First-principles data

InGaZnO4 (R3m) with Ce on 11.1% of the Zn sites (1.4×10²¹ cm⁻³), crystal with Ga and Zn in separate layers, periodic array of neutral dopants, at the undoped r2SCAN lattice, no spin-orbit coupling; r²SCAN (remark: not checked against measurements); mean energy of the second-lowest majority-spin Ce f level in the conduction band (above the valence band edge) 4.56 eV; bottom of the second-lowest majority-spin Ce f level in the conduction band (above the valence band edge) 3.94 eV; top of the second-lowest majority-spin Ce f level in the conduction band (above the valence band edge) 5.01 eV; filling of the second-lowest majority-spin Ce f level in the conduction band 0.0 %; share on Ce of the second-lowest majority-spin Ce f level in the conduction band 84 %